| Formula | Space group | System | Functional | Remark | Density of states within about 0.4 eV of the Fermi level [states/eV per atom] |
|---|---|---|---|---|---|
| Cr4Mo4CN7 | P3m1 | In substituting for Cr (In(Cr)) (site 4 of 4), 25% In-doped | DFT (PBE) | doubtful | 0.512 |